First-principles data

[r²SCAN] Mn3Zn2N (space group P4132): Fermi-level DOS projected onto Mn 3d orbitals (per eV per Mn atom) = 0.67, Fermi-level DOS projected onto Zn 3d orbitals (per eV per Zn atom) = 0.010, Fermi-level DOS projected onto N 2p orbitals (per eV per N atom) = 0.11
[r²SCAN] ZrNiCu (space group I4mm): Fermi-level DOS projected onto Zr 4d orbitals (per eV per Zr atom) = 0.57, Fermi-level DOS projected onto Ni 3d orbitals (per eV per Ni atom) = 0.31, Fermi-level DOS projected onto Cu 3d orbitals (per eV per Cu atom) = 0.044
[r²SCAN] Rh2Sm3 (space group No. 148): Fermi-level DOS projected onto Sm 5d orbitals (per eV per Sm atom) = 0.67, Fermi-level DOS projected onto Rh 4d orbitals (per eV per Rh atom) = 0.25
[r²SCAN] Ag2Mg3Y (space group No. 12): Fermi-level DOS projected onto Y 4d orbitals (per eV per Y atom) = 1.35, Fermi-level DOS projected onto Ag 4d orbitals (per eV per Ag atom) = 0.041
[r²SCAN] PtCo2 (space group No. 71): Fermi-level DOS projected onto Co 3d orbitals (per eV per Co atom) = 1.12, Fermi-level DOS projected onto Pt 5d orbitals (per eV per Pt atom) = 0.39
[r²SCAN] Ru3DyB2 (space group No. 191): Fermi-level DOS projected onto Dy 5d orbitals (per eV per Dy atom) = 0.15, Fermi-level DOS projected onto Ru 4d orbitals (per eV per Ru atom) = 1.01, Fermi-level DOS projected onto B 2p orbitals (per eV per B atom) = 0.13
[r²SCAN] Al8Sr14As3 (space group No. 148): Fermi-level DOS projected onto Sr 4d orbitals (per eV per Sr atom) = 0.37, Fermi-level DOS projected onto Al 3p orbitals (per eV per Al atom) = 0.19, Fermi-level DOS projected onto As 4s orbitals (per eV per As atom) = 0.012, Fermi-level DOS projected onto As 4p orbitals (per eV per As atom) = 0.042
[r²SCAN] Al4Ba7Si9 (space group No. 42): Fermi-level DOS projected onto Ba 5d orbitals (per eV per Ba atom) = 0.48, Fermi-level DOS projected onto Al 3p orbitals (per eV per Al atom) = 0.18, Fermi-level DOS projected onto Si 3p orbitals (per eV per Si atom) = 0.17
[r²SCAN] AgPd6Mg2 (space group No. 136): Fermi-level DOS projected onto Pd 4d orbitals (per eV per Pd atom) = 0.43, Fermi-level DOS projected onto Ag 4d orbitals (per eV per Ag atom) = 0.040
[r²SCAN] CuPtRh2 (space group No. 160): Fermi-level DOS projected onto Rh 4d orbitals (per eV per Rh atom) = 1.72, Fermi-level DOS projected onto Pt 5d orbitals (per eV per Pt atom) = 0.91, Fermi-level DOS projected onto Cu 3d orbitals (per eV per Cu atom) = 0.35
[r²SCAN] GaCoNb (space group No. 194): Fermi-level DOS projected onto Nb 4d orbitals (per eV per Nb atom) = 0.74, Fermi-level DOS projected onto Co 3d orbitals (per eV per Co atom) = 0.67, Fermi-level DOS projected onto Ga 4s orbitals (per eV per Ga atom) = 0.017, Fermi-level DOS projected onto Ga 4p orbitals (per eV per Ga atom) = 0.24
[r²SCAN] BiCo2Ti8 (space group No. 12): Fermi-level DOS projected onto Ti 3d orbitals (per eV per Ti atom) = 0.84, Fermi-level DOS projected onto Co 3d orbitals (per eV per Co atom) = 0.49, Fermi-level DOS projected onto Bi 6s orbitals (per eV per Bi atom) = 0.016, Fermi-level DOS projected onto Bi 6p orbitals (per eV per Bi atom) = 0.13